formula  space group  case  method  remark  highest phonon wavenumber at q = 0 (without LO–TO splitting) [cm⁻¹]
In4PAsSb2  Pmm2, orthorhombic  (001) plane strained biaxially by +0.5%  optPBE-vdW  without LO-TO splitting  262